HSE06 ΔSCF on r2SCAN+rVV10 geometries run on bare amorphous Al2O3, surface Al atom (bonded to 4 O, and to F of the adsorbate; 1.1 Å below the adsorbate-free surface's top heavy atom) beside reacted WF6 (split into F5W (on Al and O) and F (on Al)), coverage 0.90 per nm² (remark: its lab check passed, but had no case like this; one small patch, and a learned potential made the glass; its calibration, in a metal, may not carry over; other products may be lower) finished: core-level Al 2p3/2 binding energy (from the vacuum level of the adsorbate-free surface, calibrated to one measured line) = 80.47 eV
RPBE ΔSCF on r2SCAN+rVV10 geometries run on clean Al(111), surface Al atom (bonded to 9 Al, and to F of the adsorbate; 0.2 Å above the adsorbate-free surface's top heavy atom; one of 2 alike) beside the adsorbed product of the step WF5* → WF4* + F* (earlier: WF6 dissociates at its bond to F), coverage 0.91 per nm² (remark: its lab check passed, but had no case like this; not fully relaxed in its magnetic state; may be in another magnetic state; the product may have lower forms) finished: core-level Al 2p3/2 binding energy (from the Fermi level, calibrated to one measured line) = 73.28 eV, core-level Al 2p3/2 binding-energy shift (relative to the substrate's own line) = 0.64 eV
r2SCAN ΔSCF on r2SCAN+rVV10 geometries run on bare AlN(10-10) surface, surface Al atom (bonded to H and 3 N; 0.1 Å above the adsorbate-free surface's top heavy atom) beside reacted GeH4 (split into GeH3 (on N) and H (on Al)), coverage 1.08 per nm² (remark: its lab check passed, but had no case like this; its calibration, in a metal, may not carry over; other products may be lower) finished: core-level Al 2p3/2 binding energy (from the vacuum level of the adsorbate-free surface, calibrated to one measured line) = 77.95 eV